DFT results

Ba5Ta4O15 (P-3m1, no. 164), substitutional S on the O site (site 1 of 3), 1 in 15 by r²SCAN+D3(BJ) => ΔE_sub 3.8 eV
RbKFe2Se4 (C2, no. 5), substitutional P on the Se site (5-fold site), 1 in 16 by SevenNet-l3i5 (machine-learned potential) => ΔE_sub 0.9 eV
Ba3SrNb2O9 (P-3m1), Rb substituting for Ba (12-fold site), 1 in 9 by PBEsol => ΔE_sub 4.5 eV
CaH2PbO2Br2 (Cm, no. 8), substitutional Cl on the Br site (site 2 of 2), 1 in 8 by HSE06 (remark: doubtful: it includes the strain energy of another functional's geometry) => ΔE_sub -0.3 eV
HPb2PF10 (P-1), Sb substituting for Pb, 1 in 4 by r2SCAN (remark: doubtful: it includes the strain energy of another functional's geometry) => ΔE_sub 2.9 eV
AuAg2Sn (I-4m2, no. 119), substitutional In on the Ag site (site 1 of 2), 1 in 16 by optB88-vdW (remark: doubtful: it includes the strain energy of another functional's geometry) => ΔE_sub 0.5 eV
AsTe2 (C2/m, no. 12), substitutional Br on the Te site (3-fold site), 1 in 24 by optPBE-vdW => ΔE_sub -0.9 eV
Ba2Pd4SbBi3 (C222), Pt substituting for Pd (site 2 of 3), 1 in 12 by HSE06 => ΔE_sub 0.2 eV